DFT results

According to r2SCAN+rVV10, LiPdGa2 [Fm-3m] has a bulk modulus of 106 GPa.